Computed values

r2SCAN on r2SCAN+rVV10 geometries predicts that a freestanding HfO2 membrane with (-111) faces and 6 cation layers, derived from the monoclinic P21/c polymorph (no surface passivation, In incorporated on Hf sites of the uppermost cation layer, 2 per 44 Å² cell along with 1 oxygen vacancy) (remark: the same calculation in r2SCAN+rVV10 missed its lab check) has a segregation energy from the film's middle (negative if favorable) of -0.966 eV per In.